Simulation summary

Task: estimate the DFT (PBE) result for NbTaCN [R3m, No. 160].
Answer: V/N 11.1 Å^3/atom